Compound; Symmetry; System; Theory; Remark; Result; experiment
monoclinic La2MnCoSiGe; Pm; (2,2) superlattice; PBEsol; doubtful: the average over energy may be far from the value at the Fermi level itself, and can even change the other way; "density of states within about 0.4 eV of the Fermi energy 0.867 states/eV per atom; DOS spin polarization near E_F -20.57 %"; -
tetragonal Sr2TaSnO6; P4/mmm; -; PBEsol; -; density of states within about 0.4 eV of the Fermi energy 0.247 states/eV per atom; -
tetragonal Cu3Te2; P4mm; -; PBE; -; density of states within about 0.4 eV of the Fermi energy 0.428 states/eV per atom; -
trigonal ordered Hf0.5Zr0.5S0.5Se0.5Te; P3m1; (2,2) superlattice; PBE+D3(BJ); -; density of states within about 0.4 eV of the Fermi energy 0.244 states/eV per atom; -
PdFe2; I4/mmm; -; PBE; -; "density of states within about 0.4 eV of the Fermi energy 0.915 states/eV per atom; DOS spin polarization near E_F -62.54 %; maximum spin magnetic moment on a single atom 2.788 μ_B"; -
face-centered cubic elemental lead; -; -; PBE; doubtful; density of states within about 0.4 eV of the Fermi energy 0.504 states/eV per atom; -
TaNbCS; Imm2; -; PBE; doubtful: the average over energy may be far from the value at the Fermi level itself, and can even change the other way; density of states within about 0.4 eV of the Fermi energy 0.180 states/eV per atom; -
cubic HfCo2; Fd-3m; -; PBEsol; -; density of states within about 0.4 eV of the Fermi energy 1.313 states/eV per atom; -
trigonal YScIn; P3m1; (2,2) superlattice; vdW-DF2; doubtful; density of states within about 0.4 eV of the Fermi energy 1.165 states/eV per atom; -
Pd2SiGe; Pmc21; 1 + 1 superlattice; PBE; -; density of states within about 0.4 eV of the Fermi energy 0.279 states/eV per atom; -
Ag3Au3In2; P-6m2; -; r²SCAN+D3(BJ); doubtful: the average over energy may be far from the value at the Fermi level itself, and can even change the other way; density of states within about 0.4 eV of the Fermi energy 0.302 states/eV per atom; -
trigonal Be2YNbSi2; P-3m1; -; PBE; -; density of states within about 0.4 eV of the Fermi energy 0.242 states/eV per atom; -
Ti2TaNbCu2Ru2; Pmmm; 1 + 1 superlattice; WC; -; density of states within about 0.4 eV of the Fermi energy 0.781 states/eV per atom; -
Ag; Fm-3m; -; r²SCAN+D4; -; "density of states within about 0.4 eV of the Fermi energy 0.253 states/eV per atom; orientationally averaged unscreened plasma frequency 9.383 eV; direction-averaged ρλ 8.443 10⁻¹⁶ Ω m²"; plasma energy 9.2 eV (optical constants)
orthorhombic Sn2Si2CGe3; Pmm2; -; r²SCAN; -; density of states within about 0.4 eV of the Fermi energy 0.088 states/eV per atom; -
tetragonal La4BiSbO4; P4/nmm; (2,2) superlattice; MS2; doubtful; density of states within about 0.4 eV of the Fermi energy 0.168 states/eV per atom; -